Computed values

[r2SCAN] LaAgMo2O8 (space group I-4, tetragonal): average phonon frequency of the Ag atoms = 76 cm^-1, average phonon frequency of the La atoms = 126 cm^-1, average phonon frequency of the Mo atoms = 282 cm^-1, average phonon frequency of the O atoms = 422 cm^-1